First-principles data

compound & symmetry & method & net magnetization [μ_B/atom] \\
\hline
lutetium tantalum carbide (LuTaC$_{2}$) & R$\bar{3}$m, No. 166 & DFT-PBEsol & 0.00 \\